Si(001)-(2×1):H surface (termination intact outside the sites involved), band of the Si-H stretch of SiH bonded to Ge and two Si (one mode per cell) at the reacting site after the step GeH4(g) → GeH3* + H* (at the two atoms of one dimer (bare Si and bare Ge)), slab model with a cell area of 2.4 nm² | PBEsol (remark: the product may have lower forms) | mean internuclear distance r of the bonds taking part in the stretch 1.507 Å
Ne–Ca pair (neutral atoms, isolated), lowest potential curve found, separated-atom asymptote set to zero | scalar-relativistic MP2 (remark: not checked against measurements) | two-body interaction energy at 0.125 Å separation 10094.0 eV | two-body interaction energy at 0.15 Å separation 7397.5 eV | two-body interaction energy at 0.2 Å separation 4294.6 eV | two-body interaction energy at 0.25 Å separation 2689.5 eV | two-body interaction energy at 0.3 Å separation 1800.1 eV | two-body interaction energy at 0.35 Å separation 1276.8 eV
the reaction Mo(Cp)* + O* → Mo* + cyclo[CH(O)CHCHCHCH]* on Mo(111) | rev-vdW-DF2 (remark: this method puts whole depositions too far uphill) | reaction energy for separately adsorbed reactants and products 1.90 eV
reaction Ni(acac)2* → Ni(acac)* + acac* on Al/Ni-terminated NiAl(110) precovered with 2.4 CH3 per nm², 1.64 nm² cell, acac: acetylacetonate | harmonic transition-state theory on optB88-vdW//rev-vdW-DF2 (remark: the same calculation in rev-vdW-DF2 missed its lab check on clean surfaces' barriers; only an estimate, as no saddle converged; may be too fast, as any rise to the separated fragments isn't counted) | log10 of the rate constant of the forward reaction in s⁻¹ at 200 °C 5.5 | log10 of the rate constant of the forward reaction in s⁻¹ at 300 °C 6.8 | log10 of the rate constant of the forward reaction in s⁻¹ at 400 °C 7.6
bare W(110), reaction [C2H5O]* + HfCp2Me2 → Me* + [C2H5O]Hf(C5H5)2Me (HfCp2Me2 = bis(cyclopentadienyl)dimethylhafnium) at a full inhibitor layer of ethanol (bound by EtOH → C2H5O* + ½ H2; 6.7 per nm²), less one molecule per cell,, 1.48 nm² cell, gas at 10 Pa | transition-state theory on rev-vdW-DF2//r2SCAN+rVV10 (remark: not checked against measurements; a higher saddle may lie on the way; an inhibitor lifts off the surface, over an unknown barrier; from a constrained structure, not a true saddle; includes a rearrangement of the surface; the reference layer relaxed to a lower form; the separated products may be too high; the top may be a constrained point on the way into the layer; with estimated vibrations) | log₁₀ of the net reaction rate per surface site (s⁻¹) at 150 °C, side reactions ignored -24.3 | log₁₀ of the net reaction rate per surface site (s⁻¹) at 250 °C, side reactions ignored -20.4 | log₁₀ of the net reaction rate per surface site (s⁻¹) at 350 °C, side reactions ignored -17.8
SiO2 on the polar faces of 4H-SiC, Si atom (bonded to 4 C at 1.81 to 1.94 Å; bonded to the added C; 3.3 Å into the 4H-SiC from the interface at the Si face (0001) of 4H-SiC) at interstitial C (charge 0; spin moment 2 μB; 4.2 Å into the 4H-SiC from the interface at the Si face (0001) of 4H-SiC) in a stack | PBEsol ΔSCF on HSE06 geometries (remark: atoms' shifts narrowly missed their lab check; one small model of the interface; the mean of any spin-split line; the frozen core made Si's shifts 12% too large in test molecules) | Si 2p binding energy minus its average over interior sites of the 4H-SiC without the defect -0.15 eV
gas-phase dissociative ionization e⁻ + Hf(vinyl)Cl3 → Hf(vinyl)Cl2 + Cl⁺ + 2 e⁻ | r2SCAN-D4//ωB97X-D3(BJ) (remark: not checked against measurements) | Eth (thermochemical, 0 K) 18.27 eV
a-InGaZnO₄ with OH coverage of 6.9 nm⁻², C atom (in C6H17N2OZr; bonded to 3 H and N; one of 2 alike) of the adsorbed product of the step O-Zr(NEtMe)3* + H2O → O-Zr(NEtMe)2(OH)* + HNEtMe (earlier: Zr(NEtMe)4 binds at O-H and loses NEtMe as HNEtMe), adsorbed at an areal density of 0.86/nm² | r2SCAN ΔSCF on r2SCAN+rVV10 geometries (remark: not checked against measurements; one small patch, and a learned potential made the glass; the surface is metastable, as it has a lower form; the product may have lower forms) | C 1s CLS vs. C bonded to 3 H and N in gaseous tetrakis(ethylmethylamido)zirconium(IV) -0.24 eV | initial-state part of the C 1s shift (relative to C bonded to 3 H and N in gaseous Zr(NEtMe)4) 0.60 eV | final-state (screening) part of the C 1s shift (relative to C bonded to 3 H and N in gaseous Zr(NEtMe)4) -0.84 eV
the gas-phase abstraction Ru(acac)2(CO)2 + H → Ru(CH3C(O)CHC(CH2)O)(acac)(CO)2 + H2, acac: acetylacetonate | ωB97M-V//ωB97X-D3(BJ) | Eckart tunneling correction factor for the highest transition state at 100 °C 4.7 | Eckart tunneling correction factor for the highest transition state at 200 °C 2.5 | Eckart tunneling correction factor for the highest transition state at 300 °C 1.9 | Eckart tunneling correction factor for the highest transition state at 400 °C 1.6
AlN(10-10), with one OH on each top Al and one H on each top N, reaction O-H* + HfCl4 → O-HfCl3* + HCl (first ligand exchange), 0.93 nm² cell | r2SCAN+rVV10 | zero-point vibrational contribution to the activation energy out of the adsorbed precursor state -0.08 eV | zero-point energy correction to the transition-state energy relative to the separated reactants -0.04 eV | zero-point vibrational contribution to ΔE_ads in the pre-reaction state 0.04 eV
protolytic elimination of HN(CH₃)₂ from SiH₃N(CH₃)₂ + HCOOH to form SiH₃OCHO in the gas phase | ωB97X-D3(BJ) | length of the new hydrogen–nitrogen bond in the second reaction product 1.01 Å | Mayer bond index for the H-N bond formed in the second product 0.98
titanium monosilicide (TiSi) (No. 62), exactly stoichiometric | PBEsol + transition-state theory with r2SCAN vibrations (remark: the same calculation in r2SCAN missed its lab check on diffusion in compounds; leaves out a mechanism that could be faster; a lower path may exist) | local Arrhenius slope at 300 °C, as an activation energy, of the net-transport (not tracer) diffusivity of Ti in the a direction 5.73 eV | log₁₀ of the a-axis Ti diffusivity for net mass transport (not the tracer diffusivity) in cm²/s at 100 °C -76.1 | log₁₀ of the a-axis Ti diffusivity for net mass transport (not the tracer diffusivity) in cm²/s at 300 °C -49.1 | log₁₀ of the a-axis Ti diffusivity for net mass transport (not the tracer diffusivity) in cm²/s at 400 °C -41.6
I-doped β-Ga₂O₃ (C2/m, 2.78% of O sites substituted, 1.6×10²¹ cm⁻³), periodic array of neutral dopants, site beside 3 Ga (1 of them tetrahedral), at the undoped r2SCAN lattice, no spin-orbit coupling | HSE06 on r2SCAN geometries (remark: this method missed its lab check; forms that distort the whole host were lower; the Fermi level is uncertain) | EF relative to the VB edge 5.586 eV | increase in the optical gap ΔEg,opt 1.461 eV
the gas-phase dissociative electron attachment e⁻ + WCp2H2 → WCpH2 + Cp⁻ | PBE0-D3(BJ)//ωB97X-D3(BJ) (remark: not checked against measurements; a ground state's spin is unsure) | Eth (thermochemical, 0 K) 3.70 eV
bare TiC(100) surface, surface C atom (bonded to 6 Ti; 2.2 Å below the surface's top heavy atom; one of 13 alike) | r2SCAN+rVV10 | shortest C–Ti bond length 2.08 Å | longest C–Ti bond length 2.16 Å
Mn substituting for Ni at the (011) twin boundary in MnP-type NiSi, substituting on the most compressed Ni site, one solute atom per 0.66 nm² | r²SCAN (remark: not checked against measurements) | segregation energy relative to a substitutional site in bulk NiSi (negative = favorable segregation) 0.01 eV
short-circuited SrRuO₃/PbTiO₃/SrRuO₃ (001) capacitor with a tetragonal P4mm film and RuO₂-terminated electrodes, 17 cation planes thick, ending in PbO, at -1% biaxial strain, cubic perovskite SrRuO3 strained to fit the film, abrupt single-domain model, at the interface that the polarization points away from | r2SCAN+rVV10 (remark: not checked against measurements) | surface density of contacts between the film's O and the electrode's Ru 6.8 per nm² | min. contact length (film O to electrode Ru) 1.93 Å | average length of interfacial contacts between O atoms of the film and Ru atoms of the electrode 1.93 Å
Mg–P pair (neutral atoms, isolated), lowest potential curve found, separated-atom asymptote set to zero | scalar-relativistic r2SCAN (remark: not checked against measurements) | two-body interaction energy at 1.5 Å separation 8.629 eV | two-body interaction energy at 1.6 Å separation 5.653 eV | two-body interaction energy at 1.8 Å separation 1.798 eV | two-body interaction energy at 2 Å separation 0.031 eV | two-body interaction energy at 2.2 Å separation -0.585 eV
gas-phase reaction Si(CH3)3(NHSi(CH3)3) + Si(O)(OSiH3)2 → Si(CH3)3(NHSi(OSiH3)2(OSi(CH3)3)), second reactant: a molecular model of a silanone, which is an Si=O; surface modeled: silica | ωB97M-V//ωB97X-D3(BJ) (remark: not checked against measurements) | 298 K reaction enthalpy -338.8 kJ mol⁻¹ | reaction Gibbs free energy (T = 100 °C, p = 1 bar) -266.7 kJ mol⁻¹ | reaction Gibbs free energy (T = 200 °C, p = 1 bar) -246.5 kJ mol⁻¹ | reaction Gibbs free energy (T = 300 °C, p = 1 bar) -226.4 kJ mol⁻¹ | reaction Gibbs free energy (T = 400 °C, p = 1 bar) -206.2 kJ mol⁻¹
wurtzite-type ZnO(0001) capacitor with Ta-terminated TaN(111) electrodes at zero bias, single-domain film of 8 cation layers, rocksalt TaN strained to the film lattice | RPBE on r2SCAN+rVV10 geometries (remark: the same calculation in r2SCAN+rVV10 missed its lab check; an interface reacted; sensitive to the k-mesh; carriers spilled into the film in r2SCAN+rVV10, so barriers and fields reflect a pinned band edge, not the interface; includes any change in the interface's bonding) | change in electron barrier height on polarisation reversal (pointing away from the electrode minus towards it) 0.01 eV
WSi2 (I4/mmm), antisite disorder, long-range order parameter 0.76, where 1 is ordered and 0 random | r2SCAN on PBEsol geometries | estimated relative weight of W states in the Fermi-level PDOS 78 % | estimated relative weight of Si states in the Fermi-level PDOS 22 %
CCHCHC(O)CHC(ads) → CHCHC(ads) + CCHCO(ads) on Ru(10-15) | optB88-vdW//rev-vdW-DF2 (remark: not checked against measurements) | reaction energy for separately adsorbed reactants and products -0.33 eV
gaseous Al(thf)Cl3, from the crystal with space group P21, hypothetical packing copied from the Ga analogue | rev-vdW-DF2 | permanent electric dipole moment (μ) 7.75 D | minimum harmonic wave number 29 cm^-1 | mean r(Al–Cl) 2.122 Å | mean r(Al–O) 1.893 Å
amorphous TiO₂ with 4.1×10¹⁴ OH/cm², reaction [C4H9S]* + MoO2Cl2 → Cl* + [C4H9S]MoO2Cl at a full inhibitor layer of butanethiol (bound by BuSH + OH* → C4H9S* + H2O; 2.7 per nm²), 1.46 nm² periodic slab model | rev-vdW-DF2//r2SCAN+rVV10 (remark: not checked against measurements; in the adsorbed product the ligand only bridges to the surface; one patch of a glass that a learned potential made) | reaction energy from the separated reactants to the adsorbed products -1.18 eV
single Ir adatom on a free-standing h-BN monolayer containing a single B vacancy, at the site where it adsorbs | r2SCAN+rVV10 | Bader charge of Ir 0.92 e | Hirshfeld magnetic moment of Ir 0.00 μ_B | total magnetisation 0 μ_B | shortest Ir–N interatomic distance 1.90 Å
decomposition of *B2 to 2 *B over tetragonal MoSi₂(112) with silicon termination | r2SCAN+rVV10//rev-vdW-DF2 (remark: the same calculation in rev-vdW-DF2 missed its lab check; the surface itself rearranges; the barrier may be far too high, as the path may not begin at the reactant's lowest pose; only an estimate, as no saddle converged) | Ea from the adsorbed reactant 1.14 eV
Pt₃Y₅ (No. 193), r2SCAN-relaxed structure | LAK | specific Sharvin conductance, (0001) plane 0.501 ×10¹⁵ S/m² | specific Sharvin conductance, (10-10) plane 0.281 ×10¹⁵ S/m² | specific Sharvin conductance, (11-20) plane 0.280 ×10¹⁵ S/m² | specific Sharvin conductance, (10-11) plane 0.427 ×10¹⁵ S/m²
(012) twin boundary in monoclinic ZrO₂ | r²SCAN (remark: not checked against measurements; a lower structure may exist; may depend on the cell's size) | W_sep referenced to bulk-cut surfaces after relaxation 1.91 J/m^2
complexation equilibrium [Cd(H₂O)₇]²⁺ + H₃SiO₄⁻ ⇌ [Cd(H₃SiO₄)(H₂O)₅]⁺ + 2 H₂O in water, ligand, in any protonation state: silicate | ωB97M-V/SMD//B3LYP-D4 with no outer waters (remark: this method missed its lab check; the method's mean absolute error on like measurements is 8.1 log units) | decadic logarithm of the complexation constant at 25 °C 9.0 | ΔrG° at 25 °C -51.5 kJ mol⁻¹
the aqueous cleavage of the Si-O bond of SiF3-OPO(OH)2 (a cluster model of phosphosilicate glass) by HF2⁻, 3 further explicit waters, etchant at 1 mol/L, an alternative to the lowest path found, associative path | PBE0-D3(BJ)/SMD//B3LYP-D4 (remark: this method missed its lab check) | Gibbs free energy barrier at 25 °C (largest rise from the reactants or any preceding minimum) 31.4 kJ mol⁻¹
m-phase HfO₂ (P21/c) containing gadolinium at 12.5% and niobium at 12.5% of all cations, zero external stress, random alloy modelled by one Hf₂₄Gd₄Nb₄O₆₄ SQS | PBEsol | average low-frequency dielectric constant at constant strain 20.5 | lowest principal clamped static permittivity ε^S 16.4 | intermediate principal static dielectric constant at constant strain 21.2 | maximum principal value of the clamped static dielectric tensor (constant strain) 23.8
gaseous RhCl(PF3)2, p = 10 Pa, p(N₂) = 100 Pa | unimolecular rate theory on ωB97M-V//PBE0-D3(BJ) (remark: this method missed its lab check on main-group rates; faster routes may be missing) | log10 of the upper-bound overall first-order rate of one-step unimolecular decomposition in s⁻¹ at 100 °C -8.5 | log10 of the upper-bound overall first-order rate of one-step unimolecular decomposition in s⁻¹ at 200 °C -2.6 | log10 of the upper-bound overall first-order rate of one-step unimolecular decomposition in s⁻¹ at 300 °C 1.2 | log10 of the upper-bound overall first-order rate of one-step unimolecular decomposition in s⁻¹ at 400 °C 3.9 | T at which k_uni,max = 0.01 s⁻¹ (upper bound, all one-step unimolecular decomposition channels) 215 °C